Within HSE06 (partly with r²SCAN force constants) + T-matrix and Boltzmann transport, In on Be's site in wurtzite BeO (space group P63mc) (charge +1, no free-carrier scattering, 1e20 defects/cm³, averaged over directions) (remark: the same calculation in r2SCAN missed its lab check on dopants that give free carriers; the defect's scattering is probably a little low; from a small supercell, whose images affect the defect strongly) is found to have a lattice thermal conductivity at 200 K of 179 W/(m K), a lattice thermal conductivity at 400 K of 133 W/(m K) and a lattice thermal conductivity at 600 K of 98.0 W/(m K). A substitutional hafnium impurity at the magnesium site (HfMg) in MgO (charge +2, defect conc. 1E20 cm-3, w/o free-carrier scattering) was studied in PBEsol (partly with r²SCAN force constants) + T-matrix and Boltzmann transport (remark: the same calculation in r2SCAN missed its lab check on dopants that give free carriers; the defect's scattering is probably a little low), where its lattice thermal conductivity at 200 K equals 47.1 W/(m K), its lattice thermal conductivity at 400 K equals 28.1 W/(m K) and its lattice thermal conductivity at 600 K equals 19.3 W/(m K).